1. Ti₄TaIn₃ (I4/mmm, #139): r²SCAN volume per atom 18.4 Å³/atom
2. HgN2F2 (C2/m): r2SCAN+rVV10 volume per atom 16.6 Å³/atom
3. TiNb2Ga (P4/mmm): r²SCAN volume per atom 16.8 Å³/atom
4. Na₂CaCuBr₅ (Cmc2₁, #36): r2SCAN+rVV10 volume per atom 26.6 Å³/atom
5. LaGaGe (P3m1): r²SCAN volume per atom 23.7 Å³/atom
6. Ba₆Bi₃O (Cmc2₁, #36): r2SCAN+rVV10 volume per atom 45.4 Å³/atom
7. La2PdCu4Ga3 (P-4m2): r²SCAN volume per atom 18.3 Å³/atom
8. Ni₉CuGe₂ (P4/mmm, #123): r²SCAN volume per atom 10.9 Å³/atom
9. BaAg2Zn3 (P6/mmm): r²SCAN volume per atom 21.1 Å³/atom
10. Y₂AgIn₂ (P4/mbm, #127): r²SCAN volume per atom 25.5 Å³/atom
11. Y₂GaSi₂ (Immm, #71): r²SCAN volume per atom 20.5 Å³/atom
12. SbI2Cl (Imm2): r2SCAN+rVV10 volume per atom 38.5 Å³/atom